Compound & Space group & System & Method & Remark & Result \\
\hline
B2 RuTi & Pm$\bar{3}$m & -0.5% uniaxial strain parallel to [111] & DFT-r2SCAN & - & density of states within about 0.2 eV of the Fermi energy 0.232 states/eV per atom; average band velocity magnitude at E$_{F}$ 6.970 10⁵ m/s; strain-induced change in total energy 0.319 meV atom⁻¹; applied uniaxial stress (σ > 0 for tension) -1.174 GPa \\
Pd$_{2}$W$_{3}$ & I4/mmm & +1% isotropic strain within the (110) plane & DFT-HSE06 & - & density of states within about 0.2 eV of the Fermi energy 0.584 states/eV per atom; strain-induced change in total energy 1.809 meV atom⁻¹; half-trace of the in-plane stress tensor (compression negative) 1.545 GPa \\
InNi$_{3}$ & I4/mmm & - & r2SCAN+SOC & - & density of states within about 0.2 eV of the Fermi energy 1.325 states/eV per atom \\
SrAu2Zn2 & P4/nmm & - & DFT-HSE06 & doubtful & density of states within about 0.2 eV of the Fermi energy 0.387 states/eV per atom \\